Calculated properties

BaAgAs (P6<sub>3</sub>/mmc), holes; r2SCAN + spin-orbit coupling (remark: The undoped crystal's own electrons and holes change the coefficient by 10 μV/K or more up to 10¹⁸ per cm³ at 600 K and up to 10¹⁹ at 900 K, and the second set's often at heavier doping and lower temperature too. Those values hang on the gap, and on giving electrons and holes the same relaxation time. r2SCAN usually makes a gap too narrow. HSE06 gives these bands a gap of 0.65 eV); Seebeck coefficient at 600 K (doping 1e+18 per cm³) 339 μV/K; Seebeck coefficient at 600 K (doping 1e+19 per cm³) 258 μV/K; Seebeck coefficient at 600 K (doping 1e+20 per cm³) 112 μV/K
CaBi<sub>2</sub>O<sub>4</sub> (Imma), holes; HSE06 + spin-orbit coupling; Seebeck coefficient at 600 K (doping 1e+18 per cm³) 695 μV/K; Seebeck coefficient at 600 K (doping 1e+19 per cm³) 497 μV/K; Seebeck coefficient at 600 K (doping 1e+20 per cm³) 301 μV/K; Seebeck coefficient at 600 K (doping 1e+21 per cm³) 118 μV/K
Ba<sub>2</sub>InSbS<sub>5</sub> (Cmc2<sub>1</sub>), holes; r2SCAN + spin-orbit coupling; Seebeck coefficient at 600 K (doping 1e+18 per cm³) 643 μV/K; Seebeck coefficient at 600 K (doping 1e+19 per cm³) 445 μV/K; Seebeck coefficient at 600 K (doping 1e+20 per cm³) 251 μV/K; Seebeck coefficient at 600 K (doping 1e+21 per cm³) 73 μV/K
AgCoS<sub>2</sub> (R-3m); r2SCAN meta-GGA; volume 17 Å³ per atom
chromium diphosphide (C2/m), holes; r2SCAN + spin-orbit coupling (remark: The undoped crystal's own electrons and holes change the coefficient by 10 μV/K or more up to 10²¹ per cm³ at 300 K, up to 10²¹ at 600 K and up to 10²¹ at 900 K, and the second set's often at heavier doping and lower temperature too. Those values hang on the overlap, and on giving electrons and holes the same relaxation time. r2SCAN can close a real gap. HSE06 gives these bands no gap); Seebeck coefficient at 600 K (doping 1e+18 per cm³) 17 μV/K; Seebeck coefficient at 600 K (doping 1e+19 per cm³) 17 μV/K; Seebeck coefficient at 600 K (doping 1e+20 per cm³) 17 μV/K; Seebeck coefficient at 600 K (doping 1e+21 per cm³) 15 μV/K
LaScO2S (P4mm); r2SCAN meta-GGA; mean longitudinal polar phonon 61 meV
Cs<sub>3</sub>GaSe<sub>3</sub> (P2<sub>1</sub>/c); r2SCAN+rVV10; isochoric specific heat at 298 K 0.241 J/(g K)
In3GaN4 (Cm), electrons; r2SCAN + spin-orbit coupling (remark: The undoped crystal's own electrons and holes change the coefficient by 10 μV/K or more up to 10¹⁸ per cm³ at 600 K and up to 10¹⁸ at 900 K, and the second set's often at heavier doping and lower temperature too. Those values hang on the gap, and on giving electrons and holes the same relaxation time. r2SCAN usually makes a gap too narrow. HSE06 gives these bands a gap of 1.02 eV); highest power factor over relaxation time (300 K) 0.83 ×10¹⁰ W/(m K² s); highest power factor over relaxation time (600 K) 2.4 ×10¹⁰ W/(m K² s); highest power factor over relaxation time (900 K) 4.6 ×10¹⁰ W/(m K² s)
C49 TiSi2 (Cmcm), at 300 K; r2SCAN meta-GGA (remark: metallic, and in good metals electrons carry most of the heat; the lattice part leaves out scattering by electrons, so may be too high); electronic thermal conductivity by Wiedemann Franz at 300 K 43 W/(m K); lattice thermal conductivity 38 W/(m K); isotopically pure lattice thermal conductivity 43 W/(m K); lattice thermal conductivity in 100 nm grains 25 W/(m K); lattice thermal diffusivity 15 mm²/s; isochoric heat capacity 2.47 MJ/(m³ K); heat capacity weighted anharmonic linewidth percent of frequency 0.35 [lab value: TiSi2 (ε): thermal conductivity 46.4 W/(m K) (293 K)]
AlMoO<sub>4</sub> (Cmmm); r2SCAN+U and HSE06; strongest infrared line 205 cm-1; strongest infrared line's intensity 2411 km/mol; total infrared intensity 8641 km/mol; highest polar longitudinal frequency 891 cm-1
Cd3Te2S (P3m1), holes; r2SCAN + spin-orbit coupling (remark: The undoped crystal's own electrons and holes change the coefficient by 10 μV/K or more up to 10¹⁸ per cm³ at 600 K and up to 10¹⁹ at 900 K, and the second set's often at heavier doping and lower temperature too. Those values, of which some even have their sign reversed, hang on the gap, and on giving electrons and holes the same relaxation time. r2SCAN usually makes a gap too narrow. HSE06 gives these bands a gap of 0.70 eV); Seebeck coefficient at 300 K (doping 1e+18 per cm³) 391 μV/K; Seebeck coefficient at 300 K (doping 1e+19 per cm³) 205 μV/K; Seebeck coefficient at 300 K (doping 1e+20 per cm³) 59 μV/K; Seebeck coefficient at 300 K (doping 1e+21 per cm³) 36 μV/K
Ag<sub>2</sub>CdSnSe<sub>3</sub>S (Cm); r2SCAN+rVV10; highest mode slope 7.9 cm-1/GPa; highest mode Gruneisen parameter 1.33; least Gruneisen parameter of modes from 50 cm-1 -1.1; bulk modulus 54 GPa